r2SCAN meta-GGA gives Sn migration by the vacancy mechanism in TaC in Fm-3m (on Ta's site, paired with a vacancy of Ta) (remark: this method missed its lab check) an activation energy of diffusion at a fixed vacancy concentration of 5.07 eV.
r2SCAN ΔSCF gives an N atom (bonded to 6 Ti at 2.10 to 2.12 Å; 3.0 Å from the defect's centre; 2.1 Å into the electrode from the electrode's other outer plane) at O on N's site (4.2 Å into the electrode from the electrode's outer plane) in a stack of a-Al2O3 between two TiN(001) contacts (remark: atoms' shifts narrowly missed their lab check; one small model of the interface; the stack has a lower, rebuilt form) a N 1s BE (vs. E_F, calibrated to one measured line) of 397.34 eV and a N 1s BE shift vs. the mean BE inside the defect-free electrode of 0.21 eV.
ωB97M-V/SMD//B3LYP-D4 predicts that Ge-Ge scission by HF2⁻(aq) (Ge model cluster: Ge(GeH3)(OH)2-GeH3) (no explicit water beyond the model, etchant concentration 1 mol·L⁻¹, associative mechanism) (remark: this method missed its lab check; with so few waters the separated reactants lie too high, so the etchant seems too reactive) has a complexation free energy at 25 °C (reactant complex minus separated reactants) of 4.4 kJ/mol, a Gibbs free energy of the first transition state (Ge-F bond formation) relative to the separated reactants at 25 °C of 54.2 kJ/mol, a Gibbs free energy at 25 °C of adduct intermediate Int1 referenced to the infinitely separated reactants of 25.0 kJ/mol, a ΔG of the second intermediate vs. separated reactants (bond broken, new group bound to the center, 25 °C) of 89.8 kJ/mol, a free energy of the third transition state (2 hydrogen transfers) relative to the isolated reactants at 25 °C of 101.6 kJ/mol and a Gibbs free energy of the product complex relative to the separated reactants at 25 °C of -24.4 kJ/mol.
r2SCAN meta-GGA predicts that antipolar orthorhombic (Pbca) HfO2 with Y on 9.38% of the cation sites and V on 9.38% of the cation sites (stress-free, one quasi-random Hf26Y3V3O64 cell) (remark: not checked against measurements) has an energy difference from the polar Pca2_1 phase, E − E(Pca2_1) of 24.1 meV per formula unit.
HSE06 hybrid DFT gives O_i near the a-HfO2/a-In2O3 interface (on the a-HfO2 side, 3.1 Å from interface 1, bonds to Hf: 3 at charge 0, 3 at charge -2) (remark: one site in one model; a metastable level; includes a wider rearrangement of the stack; the defect moves or rebonds away from this site; not converged with the cell's size; its depth differs with its charge; this method missed its lab check) a defect level (-1/-2) above E_V of a-In2O3 of 0.71 eV, a depth of the (-1/-2) defect level below the conduction band edge of amorphous In2O3 of 1.33 eV, a defect level (-1/-2) above E_V of a-HfO2 of 0.97 eV and a depth of the (-1/-2) defect level below the conduction band edge of amorphous HfO2 of 4.58 eV.
HISS predicts that a Tc-on-Ge substitution in argutite (GeO2) (net magnetization 2 μB (q = +1), 3 μB (q = 0)) (remark: from an extrapolated curve; such barriers missed their lab check, and real ones can be far lower) has a height of the crossing point above the initial-state minimum in the configuration coordinate diagram, hole capture at q = 0 of 0.10 eV.
r2SCAN+rVV10//rev-vdW-DF2 gives Ir(cyclo[CCH2CH2CHCHCH2CH2CH])(MeCp) adsorbed on Ir(100) (remark: the same calculation in rev-vdW-DF2 missed its lab check; an adsorbate's ring lies on the surface, and has nearly left its metal) a formation energy relative to Ir(s), CH4(g) and H2(g) of 11.41 eV.
rev-vdW-DF2 predicts that TiF4(ads) → TiF3(ads) + F(ads) on TiSi2(111) (C54 phase, Si termination, Cl precoverage 10.3 nm⁻²) (periodic surface cell of 1.36 square nanometres) (remark: this method missed its lab check on clean surfaces' barriers; the surface itself rearranges; the layer rearranges into a lower form than its reference; counts from the reactant's rearranged layer; the top may be too high, as its layer is in a higher form than the reactant's; may include a further rebuilding of the surface; a lower path, on which other bonds change too, may exist; only an estimate, as no saddle converged) has an intrinsic activation energy of the surface step, from the adsorbed reactant of 2.48 eV.
r2SCAN-D4//ωB97X-D3(BJ) gives the product adduct of the vapor-phase abstraction step Ga(CH3)3 + O → Ga(CH2)(CH3)2 + OH (spin multiplicity 3) (remark: not checked against measurements) a H_rel (298 K, separated reactants as zero) of -202.1 kJ/mol.
PBEsol on HSE06 geometries predicts that Al on Si's site next to P on Si's site in ZrSiO4 in I41/amd (charge +1, spin 1/2, about Cs symmetry) has a total net spin on aluminum atoms of -0.01 electrons, a total net spin on oxygen atoms of 1.04 electrons, a total net spin on phosphorus atoms of 0.00 electrons, a total net spin on silicon atoms of -0.01 electrons and a total net spin on zirconium atoms of -0.03 electrons.
r2SCAN+rVV10 predicts that the band of the Si-O stretch of O bonded to Hf and Si (one mode per cell) at the reacting site after the step HfCl4 → HfCl3* + Cl* on dehydroxylated α-quartz SiO2(0001) with a siloxane-bridge termination (slab model with a cell area of 1.4 nm²) (remark: such values missed their lab check in r2SCAN+rVV10; the product may have lower forms) has a harmonic normal-mode frequency of 1014 cm⁻¹.
HSE06 on r2SCAN geometries predicts that an O atom (bonded to 2 In and 2 Zn at 1.90 to 2.31 Å) in amorphous indium zinc oxide with an atomic In:Zn ratio of 1:2 (melt-quench model no. 6, without defects) (remark: such values missed their lab check; a learned potential made the glass) has a ¹⁷O quadrupolar coupling constant C_Q of -2.20 MHz.
ωB97M-V//r2SCAN+rVV10 predicts that the etch reaction CuCl(s) + Hacac(g) → Cu(acac)(g) + HCl(g) of bulk solid phase of CuCl in F-43m (remark: only r2SCAN+rVV10 has a lab check's verdict) has a net reaction energy per atom removed of 2.59 eV.
r2SCAN meta-GGA predicts that a C-on-In substitution in ZB InP (q = -1, C displaced from the lattice site after relaxation) (remark: rough, as its electronic state depends on the k-points) has a C self-force constant along the softest principal axis of 3.3 eV/Å², an intermediate principal on-site spring constant k_mid of carbon of 20.2 eV/Å² and a maximum principal value of the onsite force-constant tensor Φ_ii of the carbon atom of 20.2 eV/Å².
PBEsol ΔSCF on HSE06 geometries predicts that a Ge atom (bonded to 2 Si at 2.41 to 2.49 Å and 1 Ge at 2.47 Å; 2.0 Å from the defect's centre; 6.2 Å into the Si0.5Ge0.5 from the interface) at a Ge vacancy (charge -1; spin moment 1 μB; 4.9 Å into the Si0.5Ge0.5 from the interface) in a stack of pseudomorphic Si0.5Ge0.5 layer on the Si(001) substrate (remark: atoms' shifts narrowly missed their lab check; one small model of the interface) has a ΔE_init(Ge 2p) relative to the mean binding energy inside defect-free Si0.5Ge0.5 of -0.52 eV and a final-state contribution to the Ge 2p binding-energy shift relative to the mean line inside defect-free Si0.5Ge0.5 of -0.20 eV.
ωB97M-V//ωB97X-D3(BJ) gives the gas-phase oxidative addition Rh(hfac)(CO)2 + CH4 → RhH(hfac)(CH3)(CO)2 (hfac: hexafluoroacetylacetonate) (remark: this method missed its lab check on activation energies) an activation enthalpy at 298 K relative to the separated reactants on the singlet surface of 154.6 kJ/mol.
r2SCAN molecular dynamics predicts that one impact of a neutral 25 eV H atom on rearranged form of amorphous Si3N4 with F and NH (incident along the normal, aimed at a point 0.1 Å from the highest Si atom, on a line that passes 0.69 Å from F 0.6 Å above the top and 0.10 Å from Si 0.8 Å below the top, slab at 0 K, depths below the host's highest atom, negative above it) (remark: one trajectory, not a mean; a learned potential made the glass) has a kinetic energy of the substrate at t = 0.1 fs of 0.00 eV, a kinetic energy of the substrate at t = 1 fs of 0.00 eV, a kinetic energy of the substrate at t = 2 fs of 0.00 eV, a kinetic energy of the substrate at t = 2.9 fs of 0.00 eV, a kinetic energy of the substrate at t = 3.9 fs of 0.04 eV and a kinetic energy of the substrate at t = 4.9 fs of 0.29 eV.
r2SCAN molecular dynamics predicts that the recoil ejection of OH from the surface of initially bare amorphous HfO2, then modified (added HBr: 0.8 per nm²) (kick along the outward normal to the group OH as a whole, which has 2 O-Hf bonds to the surface and whose O lies 1.17 Å below the highest atom, 1.19 nm² cell at 0 K, one trajectory after a recoil of 8.44 eV) (remark: a learned potential made the glass) has an outward normal displacement Δz of OH at 62.64 fs of 3.52 Å and an outward normal displacement Δz of OH at 79.29 fs of 4.02 Å.
rev-vdW-DF2 with HSE06 band edges gives an Au interstitial defect in beta-MoSi2 (using elemental reference phases for the atomic chemical potentials) (remark: an unsure finite-size correction; a lower state may be missing; not checked against measurements) a midgap formation energy of 6.81 eV and a most stable charge state with the Fermi level at midgap of 1 e.
DD-PBE0 on HSE06 geometries predicts that Be on C's site next to Sn on C's site in C in Fd-3m (charge +1, spin 1/2, about Cs symmetry) has a total net spin on beryllium atoms of 0.02 electrons, a total net spin on carbon atoms of 0.96 electrons and a total net spin on tin atoms of 0.02 electrons.
GGA-PBEsol gives Ta migration by the interstitial mechanism in CaF2 in Fm-3m (path: the lowest for long-range travel, charge +2) (remark: the supercell may bias an open shell's anisotropy; not checked against measurements) a rate of change of the diffusion barrier with equibiaxial tensile strain in the (001) plane, lowest value over orientations of -141 meV/%, a strain derivative of the migration barrier for biaxial strain in the (001) plane (tensile positive), maximum over orientations of -43 meV/%, a (∂E_m/∂ε)_min over orientations, uniaxial stress along [110], tension positive of -70 meV/% and an upper limit over orientations of the slope of hopping barrier versus tensile strain, uniaxial loading along [110] of 31 meV/%.
optB88-vdW//rev-vdW-DF2 gives the reaction RhCp(CO)2* → Rh(cyclo[CCHCHCHCH])(CO)2* + H* on Rh(211) precovered with 7.9 O per nm² (periodic surface cell of 1.78 square nanometres) (remark: the same calculation in rev-vdW-DF2 missed its lab check on clean surfaces' barriers; the layer rearranges into a higher form than its reference, and a lower one may exist) a transition-state energy relative to the gas-phase reactant of -1.24 eV.
HSE06 on r2SCAN geometries predicts that an In atom (bonded to 6 O; 3.95 Å from the defect) at an O vacancy holding one H (charge +1; as H on metal; the missing O was bonded to 3 In and 1 Ga; nearest metals In at 2.0 Å, In at 2.4 Å, Ga at 2.5 Å, In at 2.6 Å and In at 2.8 Å) in amorphous indium gallium oxide with an atomic In:Ga ratio of 3:1 (remark: such values missed their lab check, which had only other elements; a learned potential made the glass; includes a lasting rearrangement of the glass; the sign means little, as η is near 1) has a ¹¹⁵In nuclear quadrupole coupling constant (C_Q) of 194 MHz.
LAK with a full core hole on r2SCAN geometries predicts that an O atom (neighbours Ga at 1.86 Å (which has 4 O), In at 2.12 Å (5 O), In at 2.14 Å (5 O); 2.19 Å from the defect) at an O vacancy (charge +2; the missing O was bonded to 1 In and 2 Ga; nearest metals Ga at 1.8 Å, Ga at 2.3 Å, In at 2.5 Å, In at 3.1 Å and In at 3.4 Å) in amorphous indium gallium oxide with an atomic In:Ga ratio of 1:1 (broadening = 1 eV, energy calibrated to expt. ZnO peak) (remark: not checked against measurements; a learned potential made the glass) has a cross section at the 1st of 2 maxima in the O K-edge NEXAFS spectrum of 1.07 Mb and a cross section at the 2nd of 2 maxima in the O K-edge NEXAFS of 0.41 Mb.
DD-RSH-CAM gives a Rh-on-Mg substitution in MgAl2O4 spinel in Fd-3m (remark: a further charge may be stable) a q_max (stable charge states) of 3 e and a lower end of the stable charge-state range of -3 e.
LAK on r2SCAN geometries gives an In atom (bonded to 5 O; to 6 O without the defect; 2.57 Å from the defect) at interstitial H (charge +1; as a hydroxyl; nearest metals Zn at 2.6 Å, In at 2.6 Å, Ga at 2.6 Å, In at 2.7 Å and Zn at 2.8 Å) in amorphous InGaZnO4 (remark: such values missed their lab check, which had only other elements; a learned potential made the glass; includes a lasting rearrangement of the glass) a ¹¹⁵In nuclear quadrupole coupling constant (C_Q) of -229 MHz.
r2SCAN+rVV10 gives the removal of one surface atom as Si(g) on initially clean, unterminated 4H-SiC(11-20) after adsorbing 3.7 nm⁻² of S (in-plane supercell area: 1.07 nm2) (remark: not checked against measurements; an upper bound) a ΔE_removal at the most favorable site found, with any ligands drawn from the surface of 8.48 eV.
r2SCAN+rVV10 gives the reaction B-O + HBr → B-Br + H-O of one molecule with one B-O bond in BPSG with an atomic ratio B:P:Si = 3:2:14 (modeled as Si28B6P4O75) (at one 1.35 Å bond picked for a low product, with the attacked B bonded to 3 O, and the leaving O to 1 B and 1 Si at an angle of 134° to the bond, in the product) (remark: the glass is a bond-switching model; the attacked bond doesn't fully break) a separation between the B under attack and the departing O of 1.54 Å, a r(B_attacked–Br_molecule) of 2.10 Å, a r(Br_mol···H_transferred) of 3.80 Å and a leaving O–transferred H separation of 1.09 Å.
r2SCAN ΔSCF on r2SCAN+rVV10 geometries gives an O atom (bonded to C and Ti, and to Si of the surface; one of 3 alike) of intact adsorbed Ti(OMe)4 on bare CoSi2(111), ending in a Si-Co-Si trilayer (coverage 0.91 per nm²) (remark: not checked against measurements) a core-level O 1s binding-energy shift (relative to O bonded to C and Ti in gaseous Ti(OMe)4, after adding the adsorbate-free surface's work function) of 1.22 eV, an initial-state part of the O 1s shift (relative to O bonded to C and Ti in gaseous Ti(OMe)4, after adding the adsorbate-free surface's work function) of 3.43 eV and a final-state (screening) part of the O 1s shift (relative to O bonded to C and Ti in gaseous Ti(OMe)4, after adding the adsorbate-free surface's work function) of -2.21 eV.
r2SCAN meta-GGA predicts that sodium and aluminum co-doped ZnO, hexagonal BN-like polymorph with planarity enforced, 4.17% and 4.17% of cation sites respectively (no applied stress, one SQS realization with cell contents Zn44Na2Al2O48) (remark: not checked against measurements) has an energy referenced to the wurtzite polymorph of 107.3 meV per formula unit.
rev-vdW-DF2 gives the bond scission step AlI3* → AlI2* + I* on the Al/Sc-terminated (111) facet of Al3Sc decorated with Al adatoms at 16.4 nm⁻² (periodic surface cell of 1.16 square nanometres) (remark: this method missed its lab check on clean surfaces' barriers; the surface itself rearranges; the layer rearranges into a lower form than its reference; an adsorbed state may be short-lived; counts from the reactant's rearranged layer) an intrinsic activation energy of the surface step, from the adsorbed reactant of 0.04 eV.
harmonic transition-state theory on RPBE//rev-vdW-DF2 gives the reaction Ru(acac)2(CO)2* → Ru(acac)2(CO)* + CO* on Ru(0001) precovered with 13.2 Al per nm² (1.59 nm² cell, acac: acetylacetonate) (remark: the surface itself rearranges; the barrier may be far too high, as the path may not begin at the reactant's lowest pose; the search may have missed a lower arrangement of the layer; may be too fast, as any rise to the separated fragments isn't counted) a log10 of the rate constant of the forward reaction in s⁻¹ at 200 °C of -1.5, a log10 of the rate constant of the forward reaction in s⁻¹ at 300 °C of 1.1 and a log10 of the rate constant of the forward reaction in s⁻¹ at 400 °C of 3.0.